Mo(110), with half a layer of O in threefold hollows (2×1), S atom (in SH; bonded to H, and to 3 Mo of the surface) of reacted H2S (split into SH (on Mo) and H (on Mo)), coverage 0.89 per nm² by r2SCAN+rVV10 (remark: other products may be lower) -> d_S-H 1.36 Å, min. S-Mo bond length (to surface) 2.48 Å, maximum S–Mo bond distance to the substrate 2.73 Å, height above the topmost non-hydrogen atom of the adsorbate-free surface 0.9 Å